Simulation summary

Compound	Case	Method	Remark	Stable charge q for E_V ≤ E_F ≤ E_C of Si [e]
Br-treated OSi2≡Si dangling bond near the interface of the HfO2/SiO2 bilayer on Si(001)	0.5 Å deep in Si, interface 4, bottom Si(001)/SiO2 interface	DFT-r2SCAN	one site in one model; shallow levels aren't counted; a lower structure may be missing; its depth differs with its charge	0.00
interstitial oxygen near the interface of SiO2 on (001) Si under a biaxial tension of 1.5%	0.5 Å into the Si from interface 1, bonded to 2 Si at charge 0	TASK	one site in one model; shallow levels aren't counted; includes a wider rearrangement of the stack; the defect moves or rebonds away from this site	0.00
complex of O with a Si dangling bond (three Si neighbors) in the vicinity of the Si(001)/HfO2 interface	0.7 Å deep in Si, interface 2, bottom Si(001)/HfO2 interface	HISS	one site in one model; shallow levels aren't counted; a lower structure may be missing; the passivant also bonds to other atoms	-1